aluminium monoselenide (AlSe), two-dimensional (2D) nanosheet | LAK | ionization potential 6.18 eV